When the HoOF(0001) surface [R-3m] (F termination above Ho) is calculated with r2SCAN meta-GGA (remark: 4f levels left out), the calculated surface electronic gap is 5.64 eV.
When the BaZnPF(100) surface [P4/nmm] (BaZnPF termination above BaZnPF) is calculated with r2SCAN meta-GGA, the calculated surface electronic gap is 0.72 eV.
When the TlTmSe2(0001) surface [R-3m] (half a layer of Tl termination above Se) is calculated with r²SCAN+rVV10 (remark: 4f levels left out), the calculated surface electronic gap is 1.33 eV.
When the (10-14) surface of calcite-type FeBO3 [R-3c] (ending in O over FeBO) is calculated with r²SCAN+U, the calculated surface electronic gap is 2.11 eV.
We ran r²SCAN+rVV10 on the CdC10N2H8I2(061) surface [Cmmm] (2 H (out of CdC2N2H4) termination above 2 H, half a layer of C8I2, CdC2N2H2 (out of CdC2N2H4) and 2 H) and found that its calculated surface electronic gap is 1.76 eV.
When the Cu2GaCrO4(10-11) surface [P-3m1] (half a layer of O termination above half a layer of CuO, half a layer of Cr, half a layer of CuO, half a layer of O and Ga) is calculated with r²SCAN+U, the calculated surface electronic gap is 0.87 eV.
We ran r²SCAN+U on the CrMoF6(11-20) surface [R-3] (F termination above F and F) and found that its calculated surface electronic gap is 0.95 eV.
We ran r²SCAN+U on the BaCoO2(01-12) surface [P3121] (O termination above O and Co) and found that its calculated surface electronic gap is 1.57 eV.
When the (010) surface of Cs2NaCo(CN)6 [P21/c] (ending in N over N, C and C) is calculated with r2SCAN meta-GGA, the calculated surface electronic gap is 4.33 eV.
We ran r²SCAN+U on the Sr2FeTaO6(10-1) surface [P21/c] (2 O termination above O) and found that its calculated surface electronic gap is 2.09 eV.
When the AgP15(1-10) surface [P-1] (P termination above 2 P, 2 P, P and P) is calculated with r²SCAN+rVV10, the calculated surface electronic gap is 1.16 eV.
When the ordered SnTe0.2Se0.8(130) surface [I4] (Sn5TeSe4 termination above Sn5TeSe4) is calculated with r²SCAN+rVV10, the calculated surface electronic gap is 0.45 eV.
When the (110) surface plane of Na2VO(P2O7) [P21/c] (O termination above O and O) is calculated with r²SCAN+U, the calculated surface electronic gap is 1.16 eV.
We ran r²SCAN+U on the (110) surface of AgNi(CO3)2 [C2/c] (ending in half a plane of O over half a plane of O and C) and found that its calculated surface electronic gap is 0.49 eV.
We ran r²SCAN+rVV10 on the Ga2GeTe(101) surface [I-42d] (half a layer of Ga termination above Te) and found that its calculated surface electronic gap is 0.62 eV.
We ran r2SCAN meta-GGA on the (010) surface of MgNb2O4 [Pbcm] (ending in half a plane of Mg over 2 O) and found that its calculated surface electronic gap is 0.00 eV.